First-principles data

Compound  Case  Method  Remark  Decades of uptake selectivity, TiN(100) over SiO2, at 250 °C
bare TiN(100) against amorphous SiO2 terminated by 4.1 OH per nm²  initial uptake of WF6 after the inhibitor acetylacetone (enol) (100 Pa; a full layer wherever it stays), precursor at 10 Pa  transition-state theory on r²SCAN+rVV10 (no better than guessing on published processes)  this method missed its lab check on sticking probabilities; first steps on ideal surfaces, not a film's selectivity; one patch of a glass that a learned potential made; the slab has a lower form; this approach missed its lab check on selectivity; uptake on TiN(100) may be too high  -7.6